formula; symmetry; functional; lowest optical phonon at the zone centre (negative if imaginary) [cm⁻¹]
Al3P2As; P3m1; PBEsol+D3(BJ); 72.10